{"formula": "[Nb(SO4)(OH)3(H2O)2] (solvent: water)", "case": "distorted octahedral, singlet, ligand bound by 1 sulfuryl O; ligand, in any protonation state: sulfate", "xc": "ωB97M-V/SMD//B3LYP-D4 with no outer waters", "intrinsic atomic orbital (IAO) charge of the Nb atom [e]": 1.93, "SO4 ligand group charge from intrinsic atomic orbital analysis [e]": -1.36, "average IAO charge per water ligand [e]": 0.14, "average OH ligand charge (IAO) [e]": -0.28, "partial charge on the most positive H atom from intrinsic atomic orbital analysis [e]": 0.441}